* Zr2VS4Te2, Bi substituting for Te (next to 2 V and 1 Zr) in a sheet, 1 in 6: r²SCAN a-axis lattice constant 3.601 angstrom, lattice constant b 19.33 angstrom, thickness d from the bottommost to the topmost atom 4.193 angstrom, average of the 3 shortest interatomic distances from the doping site 3.156 angstrom, areal strain based on area per atom 0.081 %
* Ba3Au4Cu2 (space group C2/m), (010) surface, 4.6 Å film: HSE06 (remark: doubtful: it includes the strain energy of another functional's geometry) E_surf 0.68 J/m^2
* cubic Ta3Fe (space group Pm-3n): MACE-MPA-0 (machine-learned potential) heat of formation 0.00 eV per atom
* cubic MnRuCoSi (space group F-43m), neutral Vac_{Co}, 32 atoms/cell: r²SCAN (remark: doubtful) electronic density of states near the Fermi level (within about 0.4 eV) 0.499 states/eV per atom, degree of spin polarisation around E_F 65.02 %, total magnetic moment per cell 29.82 μ_B, maximum local spin moment 3.374 μ_B
* tetragonal Ca3Ag2Ga (space group P4/mmm), La_{Ca} (next to 8 Ag), 16.7% La doping: GGA-PBEsol electronic density of states near the Fermi level (within about 0.4 eV) 0.645 states/eV per atom
* monoclinic NpSeO5 (space group P21/m): TM total magnetic moment per atom 0.14 μB/atom
* NbPtCu (space group P-6m2), neutral Nb vacancy, 36-atom cell: r²SCAN electronic density of states near the Fermi level (within about 0.4 eV) 0.633 states/eV per atom
* Co5PdNi6 (space group Cmmm): r²SCAN electronic density of states near the Fermi level (within about 0.4 eV) 0.874 states/eV per atom, degree of spin polarisation around E_F -69.66 %, maximum local spin moment 2.076 μ_B
* rhombohedral SrAg2Zn (space group R-3m), neutral Vac_{Zn}, pure-element reservoirs, 32-atom supercell: r²SCAN (remark: doubtful) ΔE_f 1.07 eV
* β-U2N3: GGA-PBEsol total magnetic moment per atom 0.60 μB/atom
* orthorhombic TaWMo2 (010) surface (space group Imm2), 6.7 Å thick: HSE06 calculated energy band gap 0.00 eV
* ZrNb2Fe9 (space group R-3m), neutral Fe-on-Nb antisite, 36-atom cell, from the pure elements: MACE-MPA-0 (machine-learned potential) ΔE_f 1.04 eV
* orthorhombic HgAuCu4Sb2S8 (space group Amm2): TM calculated energy band gap 0.00 eV
* SrAs2Se4 (space group P1): TM average electron effective mass 0.31 m_e
* tetragonal Rh2Pt (space group I4/mmm): HSE06 electronic density of states near the Fermi level (within about 0.4 eV) 1.041 states/eV per atom
* PdTl2Cl6 (space group Fm-3m), (110) surface, 13.7 Å film: HSE03 CBM depth below vacuum 5.74 eV
* CaFe2SiP, film with its surfaces parallel to the (100) planes, ≈8 Å thick, Ca → Sr substitution at the outermost Ca sites: GGA-PBEsol total magnetic moment per atom 0.31 μB/atom
* rhombohedral Pb4S2SeTe (space group R-3m), Bi_{Pb} (next to 3 S and 3 Se), 1 out of 16: HSE06 (remark: doubtful: it includes the strain energy of another functional's geometry) energy of substitution 1.24 eV
* trigonal Sr3CaAl8 (space group P3m1): r²SCAN+rVV10 electronic density of states near the Fermi level (within about 0.4 eV) 0.452 states/eV per atom
* monoclinic Ti2Pt3Se10 (space group C2/m), 2D slab, 1-layer: LDA E_vac − E_VBM 5.47 eV
* triclinic BaLa8Ir4 (space group P-1), neutral La_{i}, pure-element reservoirs, 26-atom supercell: GGA-PBEsol ΔE_f 0.85 eV
* trigonal Cd5ZnS4Se2 (space group P3m1), neutral Vac_{S} (site 1 of 4), 36 atoms/cell: HSE06 calculated largest E_g near the Fermi energy 1.716 eV, calculated energy separation between the highest filled and lowest empty states 1.716 eV
* monoclinic Sn6Ge9Si (space group Cm), neutral Vac_{Ge} (site 9 of 9), 32 atoms/cell: r²SCAN electronic density of states near the Fermi level (within about 0.4 eV) 0.212 states/eV per atom
* rhombohedral InAlTe3 (space group R3m), Ge_{Al}, 1 out of 7: HSE06 electronic density of states near the Fermi level (within about 0.4 eV) 0.239 states/eV per atom